First-principles data

According to DFT-LDA, GaInO$_3$ (space group R3c) (constrained to the BiGaO$_3$ lattice) has an arithmetic mean of the Voigt and Reuss shear moduli of 57.02 GPa, a Young's modulus E in the Hill approximation of 147.8 GPa, an elastic modulus C$_{11}$ of 236.9 GPa, an elastic modulus C$_{12}$ of 106.2 GPa and an elastic modulus C$_{13}$ of 57.41 GPa.
According to PET-MAD-S 1.6 (machine-learned potential), PbSiC$_2$ (space group P3m1) has an arithmetic mean of the Voigt and Reuss shear moduli of 89.91 GPa, a Young's modulus E in the Hill approximation of 223.8 GPa, an elastic modulus C$_{11}$ of 277.3 GPa, an elastic modulus C$_{12}$ of 84.59 GPa, an elastic modulus C$_{13}$ of 66.43 GPa and an elastic modulus C$_{33}$ of 326.2 GPa.
According to PET-OMAD-S (machine-learned potential), Ga$_4$PN$_3$ (space group P$\bar{4}$3m) has an arithmetic mean of the Voigt and Reuss shear moduli of 78.53 GPa, a Young's modulus E in the Hill approximation of 198.7 GPa, an elastic modulus C$_{11}$ of 212.0 GPa, an elastic modulus C$_{12}$ of 105.7 GPa and an elastic modulus C$_{44}$ of 102.0 GPa.
At the GFN1-xTB (tight binding) level, ordered Si$_{0.5}$Ge$_{0.5}$ (space group R$\bar{3}$m) shows an arithmetic mean of the Voigt and Reuss shear moduli of 39.75 GPa, a Young's modulus E in the Hill approximation of 102.0 GPa, an elastic modulus C$_{11}$ of 136.4 GPa, an elastic modulus C$_{12}$ of 53.48 GPa, an elastic modulus C$_{13}$ of 44.99 GPa and an elastic modulus C$_{33}$ of 143.5 GPa.